DFT results

Formula  Space group  System  Method  Calculated E_g^dir [eV]
trigonal Hg2Cd2S3Se  P3m1  -  HSE06  0.908
tetragonal Mg2HgZn2Te5  I-4m2  at 1.5 GPa  PBEsol  1.066